Simulation summary

Compound & Space group & Case & Functional & Remark & Result \\
\hline
orthorhombic BAlN2 & Pca21 & - & PBEsol & - & mean atomic volume 7.8 Å³ per atom \\
tetragonal Lu4ZrAg5 & P4/mmm & - & PBEsol & - & mean atomic volume 21.1 Å³ per atom \\
rhombohedral CdSiBr6 & R-3 & - & PET-MAD-S 1.6 (machine-learned potential) & - & polycrystalline shear modulus in the Voigt-Reuss-Hill approximation 13.75 GPa; Young's modulus E in the Hill approximation 35.52 GPa; C11 44.20 GPa; C12 14.98 GPa; C13 19.79 GPa; C33 64.01 GPa \\
tetragonal CoRuCuAl2 & P4mm & - & r2SCAN+rVV10 & - & mean atomic volume 12.2 Å³ per atom \\
In3AlN4 & Cm & - & HSE06@PBE & - & theoretical Eg (direct) 1.332 eV \\
monoclinic ScMgAg2Au3 & C2 & - & N12 & - & N(E) within ~0.2 eV of EF 0.459 states/eV per atom \\
NaBaTiBiO6 & F-43m & - & HSE06 & - & formation enthalpy -2.14 eV per atom \\
monoclinic Ga3Al2N3P2 & Cm & - & r²SCAN & - & formation enthalpy -0.67 eV per atom \\
rhombohedral Y2Fe17 & R-3m & - & PBEsol & - & mean atomic volume 12.4 Å³ per atom \\
La3O4At & P4/mmm & - & HSE06 & - & strong-absorption edge at α = 10 × 10⁴ cm⁻¹ 4.381 eV; R(589 nm) 12.80 %; refractive index n (λ = 589 nm) 2.114; Im(ñ) at 589 nm 0.000; refractive index n (λ = 193 nm) 2.808; Im(ñ) at 193 nm 0.825 \\
antiperovskite Sr3SnO & Pm-3m & - & PBEsol & - & bulk modulus B0 49 GPa \\
hexagonal Pd2AgCu2In & P-6m2 & - & LDA+SOC & - & theoretical band-gap energy 0.00 eV \\
orthorhombic ordered Zn0.5Hg0.5S0.75Te0.25 & Pmmm & - & SevenNet-l3i5 (machine-learned potential) & - & lowest optical phonon frequency at Γ (imaginary shown as negative) -137.7 cm^-1 \\
orthorhombic C3H5N3O8 & Cmc21 & external pressure of 2 GPa & HISS & - & theoretical band-gap energy 6.44 eV \\
cubic Y2AuZn & Fm-3m & - & BLYP & - & formation enthalpy -0.67 eV per atom \\
rhombohedral Pb6Si3C & R3m & - & rMS-RPBEl & doubtful: it includes the strain energy of another functional's geometry & formation enthalpy 0.73 eV per atom \\